Computed values

## In3P2Sb [P3m1, trigonal], Sn replacing Sb (Sn_Sb), 1 in 4
r²SCANh results
remark: doubtful
net μ_spin per cell: 0.000 μ_B
maximum local spin moment: 0.002 μ_B

## ordered Mg0.5Zn0.5O, (001) thin film, about 9 Å thick ({100} on the underlying cubic axes), with Sn for the outermost Zn
DFT (PBE) results
ionization energy: 4.53 eV

## BAlP2 [P3m1, trigonal], Mg replacing Al (Mg_Al), 1 in 9
DFT (PBE) results
substitution energy: 0.95 eV

## ordered Cd0.6Hg0.4S0.6Se0.4 [R3m, rhombohedral]
DFT (PBEsol) results
theoretical electronic band gap: 0.00 eV

## indium monoselenide (InSe) [R3m, rhombohedral], nanosheet, 2 layers
PBE+D3(BJ) results
me*: 0.15 m_e

## NaLiTa2O6 [R3]
revPBE results
remark: doubtful: it includes the strain energy of another functional's geometry
E_f: -2.70 eV per atom

## CaEu [P-6m2, hexagonal]
DFT (PBE) results
stiffness matrix element C33: 35.28 GPa
stiffness matrix element C44: 7.65 GPa
maximum local spin moment: 7.124 μ_B
νH: 0.270
aggregate compressional wave velocity VP: 2.625 km s⁻¹
vt (polycrystal): 1.474 km s⁻¹

## ordered KTa0.5Nb0.5O3 [P4/mmm, tetragonal], neutral O self-interstitial (O_i), 30-atom cell
DFT (PBEsol) results
maximum host-atom displacement Δr_max: 0.314 Å

## InBP2 [R3m], Sn substituting for In, 1 in 7
DFT-LDA results
density of states within about 0.4 eV of the Fermi energy: 0.177 states/eV per atom

## ordered Sn0.5Ge0.5 [P63mc, hexagonal], (11-20) surface plane, 6.5 Å film, hydrogen-capped
r2SCAN meta-GGA results
electron affinity χ: 3.11 eV

## LuGaO3 [C2/m, monoclinic], (001) surface plane, 17.9 Å film
r2SCAN meta-GGA results
electron affinity χ: 4.31 eV

## MgZn2S3 [P3m1, trigonal], (11-20) surface plane, 7.7 Å film
DFT (PBEsol) results
theoretical electronic band gap: 2.68 eV

## Sn2S3Se [C2/m]
DFT-LDA results
remark: doubtful: it includes the strain energy of another functional's geometry
E_f: -0.47 eV per atom

## NiCo2Ge2 [P3m1, trigonal], neutral B in an interstitial position (B_i), 30-atom cell
DFT-LDA results
maximum host-atom displacement Δr_max: 2.103 Å

## Ge2SiC3 [Cm, monoclinic], Sb replacing Ge (Sb_Ge) (3-fold site), 1 in 12
DFT-LDA results
remark: doubtful: it includes the strain energy of another functional's geometry
substitution energy: 2.02 eV

## α-alumina
SevenNet-0 (machine-learned potential) results
E_f: -3.04 eV per atom
lab value: formation enthalpy = -1675.7 kJ/mol (corundum, single crystal, 298.15 K, combustion calorimetry)

## monoclinic cobalt monogermanide
DFT (PBE) results
remark: doubtful: it includes the strain energy of another functional's geometry
E_f: -0.12 eV per atom

## Ga4PN3 [P-43m, cubic], Se replacing P (Se_P), 1 in 4
r2SCAN meta-GGA results
remark: doubtful: it includes the strain energy of another functional's geometry
substitution energy: 0.03 eV

## ordered Hf0.5Ti0.5S2 [Pc, monoclinic], (010) surface plane, 18.6 Å film
DFT (PBE) results
electron affinity χ: 5.31 eV

## Mg3Pb3S5Se [P3m1], Ga substituting for Pb (site 3 of 3), 1 in 12
vdW-DF2 results
remark: doubtful: the moment doesn't fit the electron count, so bands are partly filled on this k-mesh
net μ_spin per cell: 0.555 μ_B
maximum local spin moment: 0.111 μ_B

## ordered Mg0.25Cd0.25Zn0.5S [Amm2, orthorhombic], neutral missing Cd atom (v_Cd), 32-atom cell
DFT (PBEsol) results
remark: doubtful: the moment doesn't fit the electron count, so bands are partly filled on this k-mesh
net μ_spin per cell: 1.11 μ_B
maximum local spin moment: 0.175 μ_B

## GaAlO3 [R-3, rhombohedral], N replacing O (N_O), 16.7% N
DFT (PBEsol) results
unit cell dimension a: 4.945 Å
c-axis lattice parameter: 13.31 Å
average distance from the dopant site to its 4 nearest neighbors: 2.004 Å
relative change in volume per atom: 2.299 %

## Ba2SbVO6 [P4/mmm, tetragonal], neutral H in an interstitial position (H_i), 30-atom cell
vdW-DF-cx results
density of states within about 0.4 eV of the Fermi energy: 0.242 states/eV per atom
spin polarization near EF: 78.56 %
net μ_spin per cell: 4.442 μ_B
maximum local spin moment: 1.613 μ_B

## Zr2Ta3 [R-3m, rhombohedral], (0001) surface plane, 4.9 Å film
DFT (PBE) results
density of states within about 0.2 eV of the Fermi energy: 1.905 states/eV per atom